Simulation summary

r2SCAN+rVV10 with HSE06 band edges run on Nb(110)/LiF(001) (rock salt structure) interface finished: n-SBH = 4.98 eV
r2SCAN+rVV10 with HSE06 band edges run on tetragonal MoO2(100)/cubic Cu3TaS4(110) interface, fit 2 (remark: this method failed a lab check: a barrier's change between two metals on one substrate) finished: n-SBH = 1.70 eV, p-SBH = 1.15 eV
r2SCAN with HSE06 band edges run on Cd on GaAs(001) (remark: this method failed a lab check: a barrier's change between two contacts on one III–V crystal; this method failed a lab check: a barrier's change between two nitrides or other such compounds on Si or Ge) finished: n-SBH = 1.00 eV, p-SBH = 0.221 eV; vs lab value: Cd on GaAs: Schottky barrier for electrons 0.82 eV (film, 1e+16 carriers per cm³, MOCVD-grown GaAs, metal deposited in UHV, I-V)
r2SCAN with HSE06 band edges run on NiSi on top of ZnSe(110) (remark: this method failed a lab check: a barrier's change between two contacts on one III–V crystal; this method failed a lab check: a barrier's change between two nitrides or other such compounds on Si or Ge) finished: n-SBH = 0.869 eV, p-SBH = 1.42 eV
r2SCAN+rVV10 with HSE06 band edges run on 3C-Ag(110)/orthorhombic Sr2Ta2O7(010) interface (remark: this method failed a lab check: a barrier's change between two metals on one substrate) finished: n-SBH = 0.349 eV, p-SBH = 4.01 eV
r2SCAN+rVV10 with HSE06 band edges run on P42/mnm RuO2(110) on P-4m2 CdZnTe2(001) [zincblende (100)] (remark: this method failed a lab check: a barrier's change between two metals on one substrate) finished: n-SBH = 0.353 eV, p-SBH = 1.18 eV
r2SCAN+rVV10 with HSE06 band edges run on hexagonal Sr(0001)/monoclinic AlGa3N4(010) [wurtzite (11-20)] interface (remark: this method failed a lab check: a barrier's change between two metals on one substrate) finished: n-SBH = 1.50 eV, p-SBH = 2.24 eV
r2SCAN+rVV10 with HSE06 band edges run on tetragonal MnAl(101)/cubic K2Se(111) interface (remark: this method failed a lab check: a barrier's change between two metals on one substrate) finished: n-SBH = 2.21 eV, p-SBH = 0.754 eV
r2SCAN+rVV10 with HSE06 band edges run on tetragonal Ti5Si4(001)/K2NiF4-type Ba2ZrS4(001) interface (remark: this method failed a lab check: a barrier's change between two metals on one substrate) finished: n-SBH = -0.491 eV, p-SBH = 1.85 eV
r2SCAN+rVV10 with HSE06 band edges run on MgCu2-type HfMo2(111)/rhombohedral MnTiO3(0001) interface (remark: this method failed a lab check: a barrier's change between two metals on one substrate) finished: n-SBH = 0.685 eV, p-SBH = 2.67 eV
r2SCAN+rVV10 with HSE06 band edges run on cubic NbC(100)/olivine-type BeAl2O4(010) interface (remark: this method failed a lab check: a barrier's change between two metals on one substrate) finished: n-SBH = 3.36 eV, p-SBH = 5.04 eV
r2SCAN with HSE06 band edges run on Y on InAs(110) (remark: this method failed a lab check: a barrier's change between two contacts on one III–V crystal; this method failed a lab check: a barrier's change between two nitrides or other such compounds on Si or Ge) finished: n-SBH = -0.533 eV, p-SBH = 0.782 eV
r2SCAN+rVV10 with HSE06 band edges run on face-centered cubic Al(111)/rhombohedral ZnPdF6(01-12) interface (remark: this method failed a lab check: a barrier's change between two metals on one substrate) finished: n-SBH = 0.852 eV, p-SBH = 3.05 eV
r2SCAN+rVV10 with HSE06 band edges run on 1L HfS2/1T-TaS2 interface (remark: this method failed a lab check: a barrier's change between two contacts, against spectra) finished: n-SBH = 0.394 eV, p-SBH = 1.66 eV
r2SCAN+rVV10 with HSE06 band edges run on monoclinic Pt5Se4(001)/trigonal Si3N4(10-10) interface (remark: this method failed a lab check: a barrier's change between two metals on one substrate) finished: n-SBH = 4.89 eV, p-SBH = 1.26 eV
r2SCAN with HSE06 band edges run on Au on AlGaSb2(110) (remark: this method failed a lab check: a barrier's change between two contacts on one III–V crystal; this method failed a lab check: a barrier's change between two nitrides or other such compounds on Si or Ge) finished: n-SBH = 0.564 eV, p-SBH = 0.284 eV
r2SCAN+rVV10 with HSE06 band edges run on B2 ThTe(110)/orthorhombic CaSO4(001) interface (remark: this method failed a lab check: a barrier's change between two metals on one substrate) finished: n-SBH = 2.40 eV, p-SBH = 5.82 eV
r2SCAN+rVV10 with HSE06 band edges run on tetragonal BaNb4O6(001)/rhombohedral CaPdF6(11-20) interface (remark: this method failed a lab check: a barrier's change between two metals on one substrate) finished: n-SBH = 0.655 eV, p-SBH = 3.78 eV
r2SCAN+rVV10 with HSE06 band edges run on tetragonal ZrAl3(001)/tetragonal InGaSb2(001) [zincblende (100)] interface (remark: this method failed a lab check: a barrier's change between two metals on one substrate) finished: n-SBH = 0.127 eV, p-SBH = -0.0149 eV
r2SCAN+rVV10 with HSE06 band edges run on Fm-3m Ag(100) on Pa-3 PtAs2(100) (remark: this method failed a lab check: a barrier's change between two metals on one substrate) finished: n-SBH = 0.337 eV
r2SCAN+rVV10 with HSE06 band edges run on Fd-3m YPt2(110) on F-43m AlSb(110) (remark: this method failed a lab check: a barrier's change between two metals on one substrate) finished: n-SBH = 1.01 eV, p-SBH = 0.542 eV
r2SCAN+rVV10 with HSE06 band edges run on cubic TiN(100)/α-BaCu2Se2(100) interface (remark: this method failed a lab check: a barrier's change between two metals on one substrate) finished: n-SBH = 0.488 eV, p-SBH = 1.20 eV
r2SCAN+rVV10 with HSE06 band edges run on orthorhombic YGe(001)/rhombohedral Ca2PI(0001) interface (remark: this method failed a lab check: a barrier's change between two metals on one substrate) finished: n-SBH = 0.368 eV, p-SBH = 1.96 eV
r2SCAN+rVV10 with HSE06 band edges run on 1L HfSe2/TiC(100) interface (remark: this method failed a lab check: a barrier's change between two contacts, against spectra) finished: n-SBH = 0.234 eV, p-SBH = 0.902 eV